Simulation summary

B2GP-PLYP-D3(BJ)//ωB97X-D3(BJ) gives the gas-phase dissociative electron attachment e⁻ + Y(iPr)Cl2 → YCl2 + iPr⁻ (remark: not checked against measurements) a minimum energy thermochemically required for the reaction at 0 K of 2.89 eV.
RPBE//rev-vdW-DF2 predicts that the reaction Si3H8* → SiH3SiHSiH3* + H* on Co/Si-terminated CoSi(100) precovered with 3.4 CH2CHCH2 per nm² (1.17 nm² cell) (remark: not checked against measurements; the layer rearranges into a higher form than its reference, and a lower one may exist; it may split as it lands) has a ΔE of reaction with adsorbates at infinite separation of 0.22 eV.
HSE06 on r²SCAN+rVV10 geometries gives wurtzite Zn0.67Mg0.33O with 16.7% Sr on the cation sublattice (zero stress, one Zn24Mg16Sr8O48 SQS supercell, best unconstrained minimum-energy path found for switching 48 f.u.) (remark: not checked against measurements) an energy barrier for polarization reversal of 25.1 meV per formula unit.
rev-vdW-DF2 predicts that gaseous Fe(C10H14N)2 (C10H14N has SMILES c1cc[c-](CN2CCCC2)c1) (from the crystal with space group Pbcn, 4 formula units per primitive cell) has an electric dipole moment of 0.60 D and a ⟨Fe–C⟩ of 2.033 Å.
hybrid DFT (HSE06) gives the vacancy-calcium pair (v(O)–Ca(Y)) in cubic yttria in Ia-3, no. 206 (ground-state structure at each charge state q) (remark: not checked against measurements) a relaxation volume in charge state -1 with the Fermi level at the valence band maximum of 4.5 Å^3, a V_rel (q = -1, EF = CBM) of -0.1 Å^3, a lower bound over defect orientations of the formation energy change per unit tensile biaxial strain in the (001) plane, charge -1, Fermi level at VBM of -51 meV/%, a (dE_f/dε_∥)_max over orientations, (001) biaxial strain, tension positive, q = -1, EF = E_VBM of -37 meV/%, a rate of change of the formation energy with uniaxial-stress tensile strain along [110], q = -1, Fermi energy at the valence band edge, lowest value over orientations of -32 meV/% and a max ∂E_form/∂ε for [110] uniaxial stress, tension positive, maximum taken over orientations, charge state q = -1, εF = VBM of -5 meV/%.
DFT (r2SCAN) predicts that an ordered alloy with Mg substituting for 1 of 8 In atoms in indium phosphide in F-43m, no. 216 (F-43m In7MgP8 cell, zero net charge, (111)[11-2] shear deformation with all other strains free to relax) has a volumetric strain at a shear strain of 1.4% of 0.0 %, a volumetric strain at a shear strain of 3.5% of 0.0 %, a volumetric strain at a shear strain of 7% of -0.2 %, a volumetric strain at a shear strain of 10.5% of -0.4 %, a volumetric strain at a shear strain of 14% of -0.7 % and a volumetric strain at a shear strain of 17.5% of -1.1 %.
r²SCAN+rVV10//rev-vdW-DF2 predicts that the reaction Ni(EtCp)2* → Ni(EtCp)* + (EtCp)* on Al/Ni-terminated NiAl(110) precovered with 11.0 H per nm² (in-plane cell area 1.64 nm²) (remark: the same calculation in rev-vdW-DF2 missed its lab check on clean surfaces' barriers) has an activation barrier relative to the adsorbed reactant of 0.88 eV.
rev-vdW-DF2 gives the band of the bend of OH bonded to Si (4 modes per cell) at the reacting site after the step O-H* + MoO2Cl2 → O-MoO2Cl* + HCl on Si(111), with one OH on each top Si atom (1.2 nm² cell) (remark: an idealized termination; the product may have lower forms) a harmonic band position averaged over modes with intensities as weights of 920 cm^-1.
optB88-vdW//rev-vdW-DF2 predicts that Mo(C6H6)2(g) + 8 SiHCl3(g) → MoSi2(s) + 2 C6H6(g) + 6 SiCl4(g) + 4 H2(g) (remark: this method missed its lab check, putting depositions too far uphill) has a reaction energy from total electronic energies of -2.53 eV, a Gibbs free energy of reaction at 200 °C and 1 bar partial pressure of each gas of -3.82 eV, a Gibbs free energy of reaction at 300 °C and 1 bar partial pressure of each gas of -4.05 eV and a Gibbs free energy of reaction at 400 °C and 1 bar partial pressure of each gas of -4.29 eV.
DFT-PBEsol predicts that a free-standing 2.98 nm thick (10-10) film of Co in P63/mmc (28 atomic layers, both faces Co-terminated and cut 0.71 Å above the next layer) has a relaxed d_1,2 (top layer = 1) of 0.615 Å, a relaxed d_2,3 (top layer = 1) of 1.433 Å and a relaxed d_3,4 (top layer = 1) of 0.698 Å.
PBE0-D3(BJ)//ωB97X-D3(BJ) predicts that the gas-phase formation of Sn(CH3)3(PH2) and CH4 from Sn(CH3)4 and PH3 by protonolysis has a ΔrH(298 K) of -64.2 kJ mol⁻¹.
DFT (r2SCAN) gives a Zn atom (bonded to 4 O; 2.38 Å from the defect) at an O vacancy (charge +2; the missing O was bonded to 4 Zn; nearest metals Zn at 2.2 Å, Zn at 2.4 Å, Zn at 2.5 Å, Zn at 2.8 Å and Zn at 3.5 Å) in amorphous In-Zn oxide (In:Zn = 1:3) (remark: not checked against measurements; a learned potential made the glass; without the cell's charged background, about 0.2 eV higher per unit of positive charge; with the core hole its sign may differ) an initial-state Zn 1s core-level binding energy shift relative to the Zn average in the defect-free film of 0.27 eV and a Zn 1s BE shift (initial state only, same atom, defective minus pristine) of 0.58 eV.
r²SCAN molecular dynamics predicts that one impact of a neutral 50 eV Ar atom on β-Si3N4(0001) with 6.0 NH2/nm² and 6.0 NH/nm² after substituting F for 4.0 NH2/nm² (incident along the normal, aimed at a point 0.1 Å from the highest Si atom, on a line that passes 0.54 Å from H 0.8 Å above the top and 0.95 Å from N at the top, slab at 0 K, at the moment of the greatest force on the projectile) (remark: one trajectory, not a mean) has a force on the incident particle of 35.6 eV/Å, a d(projectile–nearest Si) of 1.59 Å, a vertical distance of the projectile below the host's top atom (negative above it) of 0.17 Å and a kinetic energy of the projectile of 10.72 eV.
HSE06 ΔSCF on r²SCAN+rVV10 geometries predicts that a C atom (bonded to H and 2 C; one of 3 alike) of intact adsorbed In(acac)3 on hydroxyl-covered (0001) face of alpha-Al2O3 bearing 15.3 bridged OH groups per square nanometre (adsorbed at a surface density of 0.73 × 10¹⁴ per cm²) (remark: its lab check passed, but had no case like this) has a C 1s binding energy (referenced to the vacuum level of the adsorbate-free surface, calibrated to one measured line) of 288.64 eV.
r²SCAN+rVV10 predicts that a bilayer of GaSe-type Ga2SeTe (Te-Ga-Ga-Se from the bottom) on SnSe2 with its upper layer shifted 5/12 of the cell's long diagonal from AbC CbbC stacking (bottom-to-top lettering, capital letters mark anions, one common strained lattice for all layers, AbC AccA registry at 1/3) (remark: not checked against measurements; rough, as the gap is nearly or fully closed) has an energy relative to AbC AccA stacking of 11.56 meV per unit cell, an interlayer gap Δz between the interfacial atomic planes of 3.391 Å and a ΔV (top vacuum − bottom vacuum) of -147.8 mV.
r²SCAN on HSE06 geometries gives the calcium-calcium pair (Ca(Al)–Ca(Al)) in aluminum nitride (charge -1, spin 1/2, about Cs symmetry, nucleus: N with 4 Al at 1.88 to 1.91 Å, 2.89 Å from the atom with the most spin, mean of 2 alike) (remark: in a test radical the isotropic part was over 25% off the all-electron value) a ¹⁴N isotropic hyperfine coupling constant of 1.30 MHz and a ¹⁴N dipolar HFCC A_dip (A∥ = A_iso + 2A_dip) of 1.18 MHz.
DFT (r2SCAN) predicts that fcc Cu Σ3(112)[1-10] symmetrical tilt grain boundary with Au solute (solute on the roomiest Cu site, 0.63 nm² of boundary per solute atom) (remark: this method missed its lab check) has an E_seg relative to a substitutional site in bulk Cu (negative if bound) of -0.23 eV.
LAK on r²SCAN geometries gives an In atom (bonded to 6 O; 3.63 Å from the defect) at interstitial H (charge -1; as H on metal; nearest metals In at 1.8 Å, Zn at 2.1 Å, Ga at 2.7 Å, Zn at 3.1 Å and Ga at 3.5 Å) in non-crystalline In–Ga–Zn oxide with [In]:[Ga]:[Zn] = 3:2:1 (remark: such values missed their lab check, which had only other elements; a learned potential made the glass; usually not the lowest form at this charge; the sign means little, as η is near 1) a C_Q (e²qQ/h) of ¹¹⁵In of 149 MHz.
r²SCAN on r²SCAN+rVV10 geometries gives the reaction Si-O + HCl → Si-Cl + H-O of one molecule with one Si-O bond in Al2SiO5 in the amorphous state (one reaction site chosen for a low transition state: 1.57 Å bond, attacked Si 4-fold coordinated by O, leaving O linked to 1 Si and 1 Al at 134° from the bond) (remark: not checked against measurements; a learned potential made the glass; other bonds change too; the search is unsure in glasses with a metal; includes a lasting rearrangement of the glass) a reactant complex energy with respect to the isolated molecule and the empty glass of 0.58 eV.
hybrid DFT (HSE06) predicts that C on Si's site next to Sc on Si's site in 4H-SiC in P63mc (in its lowest form at each charge) (remark: not checked against measurements) has a relaxation volume in charge state -1 with the Fermi level at the valence band maximum of -0.4 Å^3, a V_rel (q = -1, EF = CBM) of -0.8 Å^3, a slope of defect formation energy vs. (001) biaxial tensile strain, charge state -1, Fermi level at VBM of -22 meV/%, a rate of change of the formation energy with uniaxial-stress tensile strain along [100], q = -1, Fermi energy at the valence band edge, lowest value over orientations of -44 meV/% and a max ∂E_form/∂ε for [100] uniaxial stress, tension positive, maximum taken over orientations, charge state q = -1, εF = VBM of 15 meV/%.
harmonic transition-state theory on rev-vdW-DF2 predicts that the reaction SiCl4* → SiCl3* + Cl* on Si-terminated CoSi2(111) precovered with 6.3 CH2CHCH2 per nm² (1.12 nm² cell) (remark: this method missed its lab check on clean surfaces' barriers; the barrier may be too high, as the path starts above the reactants' lowest state; the surface itself rearranges; the layer rearranges into a higher form than its reference, and a lower one may exist; the search may have missed a lower arrangement of the layer; the barrier may be too low, as DFT didn't follow the whole path; may be too fast, as any rise to the separated fragments isn't counted) has a common logarithm of the reaction probability per surface collision from the gas phase at 300 °C, layer blocking not included of -20.4.
DFT (LDA) predicts that the Ruddlesden-Popper phase Ba3Hf2O7 ((001) film at -2% biaxial strain, space group Ccce, the ideal Ruddlesden-Popper cell's axes a ≤ b, single domain at 0 K and fixed strain) (remark: not checked against measurements) has an out-of-plane dielectric constant between fields of ±1 MV/cm of 23.9, an out-of-plane induced polarization at 1 MV/cm of 2.03 μC/cm² and an energy density ∫E dP on charging to 1 MV/cm along the surface normal of 1.01 J/cm³.
r²SCAN ΔSCF on r²SCAN+rVV10 geometries predicts that a Si atom (in SiH2; bonded to 2 H, and to C and Si of the surface) of reacted SiH2 (turned into CH5Si (with CH3 from the slab, on Si)) on α-cristobalite SiO2(101) with 2.4 OSiMe3 and 2.4 OH per nm² (coverage 0.61 per nm²) (remark: its lab check passed, but had no case like this; one of several forms of this termination; other products may be lower) has a Si 2p3/2 binding energy (referenced to the vacuum level of the adsorbate-free surface, calibrated to one measured line) of 104.77 eV, an EB(Si 2p3/2) − EB(substrate Si 2p3/2) of -3.08 eV, an initial-state Si 2p3/2 chemical shift referenced to the substrate signal of -2.44 eV and a relaxation contribution to the Si 2p3/2 chemical shift with respect to the substrate peak of -0.64 eV.
RPBE//rev-vdW-DF2 gives SiH2CH3 adsorbed on Ni/Si-terminated NiSi(111) precovered with 1.9 acac per nm² (1.54 nm² cell, acac: acetylacetonate) (remark: the same calculation in rev-vdW-DF2 missed its lab check on clean surfaces) a ΔEf (vs. CH4(g), SiH4(g), H2(g)) of 0.27 eV.